{"compound": "B-doped layered hexagonal GaN (12.5% of cation sites, layers held flat)", "system": "zero pressure, one Ga42B6N48 SQS", "method": "GGA-PBEsol", "remark": "not checked against measurements", "unit-cell dimension a [Å]": 3.169, "cell parameter c [Å]": 5.072}
{"compound": "polar orthorhombic (Pca21) ZrO2 with Ba on 6.25% of the cation sites and compensating vacancies on 3.12% of the O sites", "system": "(111) film, -2% biaxial strain, Zr30Ba2O62 SQS cell, single domain, axis 1 = long axis, axis 3 ∥ P (fluorite reference)", "method": "r2SCAN+rVV10", "electronic (clamped-ion) part of the piezoelectric coefficient e33 [C m⁻²]": 0.56, "e33 − e33^(0), with e33^(0) the clamped-ion term [C m⁻²]": -3.44, "clamped-ion elastic constant C33 [GPa]": 409}
{"compound": "MgO (magnesia)", "system": "Ga_{i} migration, path: the lowest for long-range travel, charge +3", "method": "r²SCAN", "remark": "a rival form or path lies close; not checked against measurements", "migration barrier at a hydrostatic volumetric strain of -1.5% [eV]": 0.771, "migration barrier at a hydrostatic volumetric strain of +1.5% [eV]": 0.750, "activation energy for migration in the most favorable orientation, (001) biaxial strain of -2% [eV]": 0.537, "activation energy for migration in the most favorable orientation, (001) biaxial strain of +2% [eV]": 0.311, "diffusion barrier for the most favourable orientation under uniaxial [110] loading, strain -1% [eV]": 0.700, "diffusion barrier for the most favourable orientation under uniaxial [110] loading, strain +1% [eV]": 0.618}
{"compound": "H interstitial near the m-HfO2(001)/a-SiO2 interface", "system": "host a-SiO2, depth from interface 1: 0.5 Å, bonded neighbors: 1 O at q = +1, 2 Hf at q = -1", "method": "TASK", "remark": "one site in one model; shallow levels aren't counted; its depth differs with its charge", "thermodynamically stable charge state at EF = E_VBM of monoclinic HfO2 [e]": 1, "most stable charge state with the Fermi level at the conduction-band minimum of monoclinic HfO2 [e]": -1}
{"compound": "wurtzite AlN with Mg on 12.5% of the cation sites and Sn on 12.5% of the cation sites", "system": "stress-free, one quasi-random Al36Mg6Sn6N48 cell, lowest unconstrained path found for polarization reversal in 48 formula units", "method": "GGA-PBEsol", "remark": "not checked against measurements", "activation barrier for ferroelectric switching [meV per formula unit]": 72.8}
{"compound": "Al-doped ZnO (P63mc, 2.08% of Zn sites substituted, 8.8×10²⁰ cm⁻³)", "system": "neutral dopants in a periodic supercell, undoped r2SCAN lattice parameters, without SOC", "method": "TASK on r2SCAN geometries", "remark": "the same calculation in HSE06 missed its lab check", "computed Δ(EC − EV) on doping for the host-like band edges [eV]": -0.026}
{"compound": "bare Rh(111)", "system": "C atom (in CH3; bonded to 3 H, and to 3 Rh of the surface) of reacted AlMe2(OiPr) (split into C4H10AlO (on Rh) and CH3 (on Rh)), coverage 1.01 per nm²", "method": "r2SCAN+rVV10", "remark": "other products may be lower", "C–H bond length [Å]": 1.12, "closest C–Rh contact distance to the surface [Å]": 2.24, "d_max(C–Rh) to the surface [Å]": 2.26, "Δz above the uppermost heavy atom of the adsorbate-free surface [Å]": 1.7}
{"compound": "the reaction SiCH3* → CH3* + Si* on Si-terminated tetragonal WSi2(112)", "method": "optB88-vdW//rev-vdW-DF2", "remark": "not checked against measurements", "ΔE_rxn (species adsorbed separately) [eV]": -0.36}
{"compound": "amorphous HfO2 with 6.7 OH per nm²", "system": "N atom (in C8H25N4Sn; bonded to 2 C and Sn, and to Hf of the surface) of reacted Sn(NMe2)4 (turned into C8H25N4Sn (with H from the slab, on Hf and O)), coverage 0.84 per nm²", "method": "r2SCAN ΔSCF on r2SCAN+rVV10 geometries", "remark": "its lab check passed, but had no case like this; one small patch, and a learned potential made the glass; other products may be lower", "BE(N 1s) relative to E_vac of the surface prior to adsorption (single-line experimental calibration) [eV]": 402.69}
{"compound": "hydroxylated m-ZrO2(-111) at a bridging OH coverage of 4.5 nm⁻²", "system": "N atom (bonded to 2 C and Si, and to Zr of the surface) of intact adsorbed SiMe3(NMe2), adsorption density 0.75 nm⁻²", "method": "HSE06 ΔSCF on r2SCAN+rVV10 geometries", "remark": "not checked against measurements; a bond of the surface opens", "N 1s core-level shift relative to N bonded to 2 C and one Si in gas-phase SiMe3(NMe2) [eV]": -0.14}
{"compound": "O diffusing outward at the Cu(111) surface", "system": "initial state: most stable site 2.15–4.3 Å deep, final state: most stable subsurface site down to 2.15 Å, moving atom: the most weakly adsorbed of 3 O per cell (5.9 nm⁻²), others remain adsorbed", "method": "rev-vdW-DF2", "remark": "not checked against measurements; metastable, as a structure with another adatom moved lies lower; a lower minimum on the inner side makes the barrier from there higher; the saddle leads to a state with another adatom moved", "attempt frequency ν0 (T = 300 °C) [s⁻¹]": 4.3e+12}
{"compound": "reaction of adsorbed Ti(NH)F2 to give adsorbed Ti(HF)NF on a slab of TiN(100) terminated by N/Ti", "method": "harmonic transition-state theory on RPBE//rev-vdW-DF2", "200 °C forward rate constant, log10(k/s⁻¹)": -17.0, "300 °C forward rate constant, log10(k/s⁻¹)": -11.7, "400 °C forward rate constant, log10(k/s⁻¹)": -8.0, "decadic logarithm of the backward rate coefficient in s⁻¹ at 300 °C": 11.3}